Crystal; Space group; Case; Theory; Remark; Result
chlorinated monoclinic HfO2(-111), with 2.3 terminal Cl and 6.9 bridging Cl per nm²; -; etch step *HfCl2 + *O + HF(g) + H2O(g) → *HfCl2-F + *O-H + H2O(g) (HF splitting its H-F bond over HfCl2 and O, with H2O as the proton's relay), at a site where one Hf atom starts bonded to O at 1.98, O at 2.03, O at 2.06, O at 2.17, O at 2.31, Cl at 2.42, Cl at 2.73 Å, 1.31 nm² cell; transition-state theory on ωB97M-V//r²SCAN+rVV10; "not checked against measurements; a barrierless path may exist; a higher saddle may lie on the way; includes the strain of a crowded layer; the products lie above the transition state"; "log10 of the rate constant (s⁻¹) from the adsorbed state at 25 °C -8.9; log10 of the rate constant (s⁻¹) from the adsorbed state at 250 °C -0.7; log10 of the rate constant (s⁻¹) from the adsorbed state at 600 °C 3.6"
gas-phase dissociative ionization e⁻ + Hhfac → CF3C(O)CHC(CF2)OH⁺ + F + 2 e⁻; -; parent molecule: hexafluoroacetylacetone (enol); r²SCAN-D4//ωB97X-D3(BJ); -; thermodynamic threshold energy at 0 K 13.24 eV
monoclinic zirconium(IV) oxide; -; C-on-O substitution, charge +2, spin 1, on the O site with 3 Zr at a mean 2.09 Å, about C1 symmetry, nucleus: O with 3 Zr at 2.04 to 2.14 Å, 2.71 Å from the atom with the most spin; HSE06 hybrid DFT; "this charge is never the stable one; the ground state is unsure"; "smallest-magnitude principal value of the ¹⁷O hyperfine tensor -4.82 MHz; ¹⁷O A-tensor eigenvalue of intermediate magnitude -5.07 MHz; ¹⁷O A-tensor eigenvalue of largest magnitude -16.8 MHz; core contribution to the ¹⁷O Fermi contact term 3.09 MHz"
Si; Fd-3m; Ti on Si's site at the intrinsic stacking fault on (111), charge 0, relative to its site in the bulk; r²SCAN (VASP); not checked against measurements; "site energy at 0.4 Å from the fault center (hexagonal stacking) -0.095 eV; site energy at 2.8 Å from the fault center (hexagonal stacking) -0.046 eV; E_site at d = 3.6 Å from the fault center (cubic layer) -0.048 eV; E_site at d = 5.9 Å from the fault center (cubic layer) 0.018 eV; E_site at d = 9.8 Å from the fault center (cubic layer) -0.001 eV"